First-principles data

r2SCAN meta-GGA gives Mg₂IrZn₃ (space group R3̄m) a bare conduction-electron plasma energy Ep of 4.48 eV, a lowest of the three principal unscreened plasma energies of 4.37 eV, a position of the lowest plasmon resonance of 14.85 eV, a total solar absorptance of an opaque surface of 44 %, a daylight transmission at 10 nm thickness of 24 % and a width of the hyperbolic region of 0.00 eV.